DFT results

MoLiCs2Cl6 (#166); r²SCAN+U+rVV10; V/N 27 Å³/atom
InBi (P63/m); r²SCAN+rVV10; volume-specific absorption cross-section σ_abs/V of a small sphere in H₂O (400–700 nm) 9.1 μm²/μm³; volume-specific absorption cross-section σ_abs/V of a small sphere in H₂O (700–1350 nm) 2.5 μm²/μm³
Cr4CdCuSe8 (#216); DFT (r2SCAN); net magnetization 0.8 μ_B/atom
Mo2K3O7Br (#194); DFT (r2SCAN); n(K 3p) per atom summed over filled states 6.0; mean energy of the filled potassium 3p states measured from the valence band edge -11.47 eV; n(Mo 4d) per atom summed over filled states 3.5; mean energy of the filled molybdenum 4d states measured from the valence band edge -4.04 eV; n(O 2p) per atom summed over filled states 4.8; mean energy of the filled oxygen 2p states measured from the valence band edge -2.42 eV
Ga8NiZr2 (#123); DFT (r2SCAN); Zr 4d projected DOS at the Fermi level (states/eV per Zr atom) 0.46; Ni 3d projected DOS at the Fermi level (states/eV per Ni atom) 0.33; Ga 4s projected DOS at the Fermi level (states/eV per Ga atom) 0.067; Ga 4p projected DOS at the Fermi level (states/eV per Ga atom) 0.17
Sc2Ba2Sb2As (#139); r²SCAN+rVV10; electric field gradient V_zz at Ba -9.30 ×10²¹ V/m²; Ba quadrupolar asymmetry parameter η_Q 0.00; size of the Ba NMR quadrupolar coupling C_Q 53.1 MHz; max. NQR freq. (Ba) 26.5 MHz; electric field gradient V_zz at Sc -8.08 ×10²¹ V/m²; Sc quadrupolar asymmetry parameter η_Q 0.26
Pd3GeAs (#26); DFT (r2SCAN); R(450 nm) 52 %; R(550 nm) 53 %; R(633 nm) 57 %; R(650 nm) 58 %
Ga4MnCdS8 (#81); hybrid DFT (HSE06); calculated VBM–CBM gap 3.4 eV
YKGeS3 (#11); r²SCAN+rVV10; electric field gradient V_zz at K -1.41 ×10²¹ V/m²; K quadrupolar asymmetry parameter η_Q 0.03; size of the K NMR quadrupolar coupling C_Q 2.05 MHz; max. NQR freq. (K) 1.03 MHz; electric field gradient V_zz at Y 1.61 ×10²¹ V/m²; Y quadrupolar asymmetry parameter η_Q 0.86
As2S3 (C2/m); r²SCAN+rVV10; distance to the convex hull 61 meV/atom; cohesive energy of the solid 3.18 eV per atom; ρ 3.75 g cm⁻³; vs expt.: As2S3 (auripigment (orpiment), P21/c): density = 3.49 g/cm³; As2S3 (phase not stated): cohesive energy = 3.32 eV per atom (heats of formation)
PtRh2Mn3 (#164); DFT (r2SCAN); E_form -0.5 eV per atom
Y3Si5ON9 (#57); DFT (r2SCAN); C44 117 GPa; C55 119 GPa; C66 112 GPa
Rh4Yb5Ge10 (#127); DFT (r2SCAN); V/N 19 Å³/atom
ZnMg8Ba3 (#160); DFT (r2SCAN); shortest Mg–Zn distance 3.10 Å; NN Mg–Mg separation 3.15 Å; shortest Ba–Mg distance 3.61 Å
Co2Sr4BaN4 (#130); r²SCAN shifted to the HSE06 gap; calculated absorption onset relative to the band gap 0.21 eV; direct-transition absorption onset at α = 10 × 10⁴ cm⁻¹ 1.69 eV; direct optical absorption coefficient α at λ = 589 nm 9.9 per μm; theoretical maximum power conversion efficiency of a 0.5 μm thick solar cell from direct absorption 26.7 %
Ru4V3Si (#166); DFT (r2SCAN); relative change in magnetic moment per unit volumetric strain, (dM/M)/(dV/V) 4.24; bulk modulus of elasticity 266 GPa